1. trigonal MnBaO3 (P-3m1): SevenNet-0 (machine-learned potential) (remark: not the ground state) Hill shear modulus 27.83 GPa, aggregate Young's modulus Y (VRH) 76.62 GPa, stiffness matrix element C11 165.5 GPa, stiffness matrix element C12 92.23 GPa, stiffness matrix element C13 52.63 GPa, stiffness matrix element C33 207.5 GPa
2. monoclinic Ni8IrTa2 (C2/m), +1.5% equibiaxial strain in (001): PBEsol density of electronic states g(E) within roughly 0.4 eV on either side of the Fermi level 1.030 states/eV per atom, strain energy E_s 6.256 meV/atom, average of the two in-plane principal stresses (tension taken as positive) 5.460 GPa
3. rhombohedral BiTh (R-3m): r²SCAN-L density of electronic states g(E) within roughly 0.4 eV on either side of the Fermi level 1.124 states/eV per atom
4. orthorhombic CaBa3O4 (Cmmm): LDA hole conductivity effective mass (directional harmonic mean) 0.872 mₑ
5. monoclinic Cd2MgTe3 (C2), shear strain of +4.5% between the [100] and [010] directions: TASK hole conductivity effective mass (directional harmonic mean) 0.430 mₑ
6. triclinic C9H11ClN2O (P-1), pressure: 1.5 GPa: rVV10 (remark: doubtful: the cell may not be fully relaxed) conduction-band effective mass 4.69 mₑ
7. CeFeGe2 (Cmcm): HSE12s (remark: doubtful: it relaxed to a cell whose proportions differ from the given one's by over 8%) volume per atom 18 A^3/atom
8. rhombohedral BiIrPb2O6 (R-3): PBEsol volume per atom 14 A^3/atom